bare TiN(100), reaction SiH(NMe2)3 → SiH(NMe2)2* + NMe2* (dissociative adsorption), 1.16 nm² cell
functional: RPBE//r²SCAN+rVV10
remark: not checked against measurements; its electronic state is in doubt
precursor-state adsorption energy before reaction (negative = bound): 1.32 eV
reaction energy relative to the separated reactants: 1.42 eV
reaction energy relative to the separated reactants, product at the best site found: 0.65 eV

w-AlN with 4.17% of the anion sites occupied by C and 4.17% by O, Al48C2N44O2 supercell, cell shape and volume relaxed to zero stress
functional: r²SCAN+rVV10
remark: this method missed its lab check
electronic dielectric constant in the basal plane: 4.24
high-frequency dielectric constant parallel to the c axis: 4.45

amorphous InGaZnO4 generated with a cooling rate of 270 K/ps, O atom (bonded to 3 Ga at 1.84 to 1.96 Å), undefected host, quenched structure no. 3
functional: r²SCAN with semicore states
remark: such values missed their lab check; a learned potential made the glass
¹⁷O quadrupolar coupling constant C_Q: 6.62 MHz

the gas-phase dissociative electron attachment e⁻ + BF(NH2)2 → BF(NH2)⁻ + NH2
functional: B2GP-PLYP-D3(BJ)//ωB97X-D3(BJ)
remark: not checked against measurements
thermodynamic threshold energy at 0 K: 5.18 eV